formula  symmetry  theory  result  measured
Cu2TaTi  P2/m, no. 10  r2SCAN meta-GGA  density 10.06 g/cm³; mean distance to the nearest neighbour 2.689 Å; lattice constant a 4.602 Å; lattice constant b 2.784 Å; lattice constant c 4.768 Å; β of the conventional cell 106.0 °  -
half-Heusler LiZnAs  F-43m  GGA-PBEsol  density 4.809 g/cm³; mean distance to the nearest neighbour 2.546 Å; lattice constant a 5.881 Å; mean distance from the As site to its 8 nearest neighbours 2.546 Å  density 4.58 g/cm³ (zincblende), a = 5.924 Å (fluorite)
CdPt3  P4/mmm, no. 123  r2SCAN meta-GGA  density 18.00 g/cm³; mean distance to the nearest neighbour 2.807 Å; lattice constant a 2.833 Å; lattice constant c 8.019 Å; mean distance from the Cd site to its 12 nearest neighbours 2.858 Å  -
HgPb2Se2Te  P-3m1, no. 164  r2SCAN meta-GGA  density 8.586 g/cm³; mean distance to the nearest neighbour 3.032 Å; lattice constant a 4.366 Å; lattice constant c 10.55 Å; mean distance from the Hg site to its 6 nearest neighbours 2.946 Å  -